Computed values

| Crystal | Space group | Functional | Remark | Calculated band gap [eV] |
|---|---|---|---|---|
| Rb2YbMgAs2 | P-4m2 | HSE06 hybrid DFT | - | 1.22 |
| BTe | R-3m | HSE06 hybrid DFT | - | 2.10 |
| P₄N₄Br₈ | #86 | HSE06 hybrid DFT | - | 4.40 |
| K₅MnH₈ | #65 | HSE06 hybrid DFT | - | 2.54 |
| Li3CoMn2O6 | C2 | HSE06 hybrid DFT | - | 2.68 |
| CsPbAsBr₆ | #149 | HSE06 hybrid DFT | - | 3.60 |
| C₆H₄N₂O₂S | #14 | r2SCAN+rVV10 | - | 2.83 |
| C7H13N3 | P-1 | HSE06 hybrid DFT | - | 5.20 |
| SmNiAs | #187 | HSE06 hybrid DFT | 4f levels left out | 0.00 |
| Li₂SrNbF₈ | #82 | HSE06 hybrid DFT | - | 3.26 |
| Zr₂Si₂TeS | #99 | HSE06 hybrid DFT | - | 0.00 |
| LaAuSn | #187 | r2SCAN meta-GGA | - | 0.00 |